r²SCAN+rVV10 gives C₃₈H₃₀Cl₂O₂P₂Ru (P1̄) an electron mass (at 2° from a) of 4.1 m_e and an electron mass (at 18° from [111]) of 42 m_e.

r²SCAN+U predicts that Mn₂O(BO₃) (P2₁/c) has an electron mass (at 6° from the normal to the ab plane) of 6.8 m_e, an electron mass (at 6° from a) of 16 m_e and an electron mass (along b) of 35 m_e.

r2SCAN meta-GGA predicts that Hf₃Ni₄Sb₂As₂ (I4̄2m) has an electron mass (in the ab plane) of 0.29 m_e and an electron mass (along c) of 1.3 m_e.

r²SCAN+rVV10 predicts that C₁₆H₈I₂N₂O₂ (P2₁/c) has an electron mass (along c) of 4.4 m_e and an electron mass (along b) of 12 m_e.

r²SCAN+rVV10 predicts that CuInBr4 (P-42c) has an electron mass (in the ab plane) of 0.38 m_e and an electron mass (along c) of 0.43 m_e.

r²SCAN+rVV10 predicts that Na2BeGeTe4 (I-4) has an electron mass (in the ab plane) of 1.2 m_e and an electron mass (along c) of 0.65 m_e.

r²SCAN+U gives the iron vanadium oxide FeV₂O₆ (C2/m) an electron mass (along b) of 2.6 m_e and an electron mass (along a) of 8.3 m_e.

r2SCAN meta-GGA predicts that the potassium protactinium uranium nitride K₃Pa₂UN₆ (C2/m) has an electron mass (along b) of 6.5 m_e, an electron mass (along a) of 6.5 m_e and an electron mass (normal to the ab plane) of 44 m_e.

r²SCAN+rVV10 gives the sodium bismuth chloride Na₃Bi₂Cl₉ (P321) an electron mass (in the ab plane) of 5.8 m_e and an electron mass (along c) of 1.1 m_e.

r2SCAN meta-GGA predicts that the cesium erbium copper sulfide CsEr₂Cu₃S₅ (Cmcm) has an electron mass (along a) of 0.30 m_e, an electron mass (along c) of 2.0 m_e and an electron mass (along b) of 2.6 m_e.

r²SCAN+rVV10 gives C₁₃H₁₆O₅ (C2) an electron mass (along b) of 1.7 m_e and an electron mass (along a) of 11 m_e.

r²SCAN+rVV10 gives CeNBr (P4/nmm) an electron mass (in the ab plane) of 17 m_e and an electron mass (along c) of 45 m_e.

r²SCAN+rVV10 predicts that the rubidium thallium indium bromide RbTl₃In₂Br₆ (C2/m) has an electron mass (at 15° from c) of 0.38 m_e, an electron mass (along b) of 0.43 m_e and an electron mass (at 15° from the normal to the bc plane) of 0.45 m_e.

r2SCAN meta-GGA predicts that the calcium bismuth scandium oxide CaBi₂ScO₆ (R3) has an electron mass (in the ab plane) of 1.2 m_e and an electron mass (along c) of 1.0 m_e.

r²SCAN+rVV10 gives C₅H₁₂CuIN₂S (P1̄) an electron mass (at 18° from the normal to the bc plane) of 1.7 m_e, an electron mass (at 21° from c) of 2.7 m_e and an electron mass (at 4° from b) of 7.0 m_e.

r²SCAN+U+rVV10 gives NiO₂ (nickel dioxide) (P6₃/mmc) an electron mass (in the ab plane) of 0.92 m_e and an electron mass (along c) of 1.9 m_e.

r²SCAN+rVV10 gives Li₂SeCl₆ (R3̄) an electron mass (in the ab plane) of 5.5 m_e and an electron mass (along c) of 2.3 m_e.

r²SCAN+rVV10 gives Tl₂PtBr₂Cl₄ (I4/mmm) an electron mass (in the ab plane) of 0.65 m_e and an electron mass (along c) of 0.43 m_e.

r²SCAN+rVV10 predicts that Ba8RhP3Br4 (R-3m) has an electron mass (in the ab plane) of 1.1 m_e and an electron mass (along c) of 0.84 m_e.

r2SCAN meta-GGA gives FeAl₃ (iron trialuminide) (P4₂/mnm) an electron mass (in the ab plane) of 1.6 m_e and an electron mass (along c) of 0.84 m_e.

r2SCAN meta-GGA predicts that AgZn2WO6 (P21/c) has an electron mass (along a) of 0.61 m_e, an electron mass (along b) of 3.1 m_e and an electron mass (normal to the ab plane) of 13 m_e.

r2SCAN meta-GGA gives the lutetium tungsten oxide Lu₆WO₁₂ (R3̄) an electron mass (in the ab plane) of 10 m_e and an electron mass (along c) of 3.5 m_e.

r²SCAN+U predicts that FePdTeO₆ (C2) has an electron mass (at 4° from c) of 2.0 m_e, an electron mass (at 4° from the normal to the bc plane) of 3.8 m_e and an electron mass (along b) of 4.0 m_e.

r2SCAN meta-GGA gives KNa4H5 (C2/m) an electron mass (along b) of 0.38 m_e, an electron mass (at 13° from [101]) of 0.63 m_e and an electron mass (at 5° from [10−1]) of 1.2 m_e.

r²SCAN+rVV10 gives the cesium platinum telluride Cs₂PtTe₂ (Immm) an electron mass (along a) of 0.40 m_e, an electron mass (along b) of 0.65 m_e and an electron mass (along c) of 3.5 m_e.

r²SCAN+rVV10 gives the cesium tin oxide Cs₄SnO₄ (P2₁/c) an electron mass (at 7° from the normal to the ab plane) of 0.37 m_e, an electron mass (along b) of 0.38 m_e and an electron mass (at 7° from a) of 0.41 m_e.

r2SCAN meta-GGA predicts that LiCe(CN2)2 (P21/m) has an electron mass (along b) of 38 m_e and an electron mass (at 7° from the normal to the ab plane) of 41 m_e.

r²SCAN+rVV10 gives the calcium hafnium bromide CaHfBr₆ (P3̄1m) an electron mass (in the ab plane) of 15 m_e and an electron mass (along c) of 0.59 m_e.

r2SCAN meta-GGA gives MnC4N6 (P42/mnm) an electron mass (in the ab plane) of 11 m_e and an electron mass (along c) of 1.5 m_e.

r²SCAN+U predicts that the lithium tungsten fluoride LiWF₅ (C2/c) has an electron mass (along a) of 16 m_e and an electron mass (along b) of 22 m_e.

r²SCAN+rVV10 gives K3La2DyTe6 (C2/m) an electron mass (at 2° from the normal to the ab plane) of 0.70 m_e and an electron mass (across that direction) of 0.51 m_e.

r2SCAN meta-GGA gives the magnesium tin phosphide MgSnP₁₄ (Pnma) an electron mass (along b) of 0.51 m_e, an electron mass (along c) of 1.4 m_e and an electron mass (along a) of 7.6 m_e.